DFT results

AlPS$_{2}$TeSe (space group P1), 1/1 SL by r²SCAN → average distance from Te to its 2 nearest neighbors 2.536 Å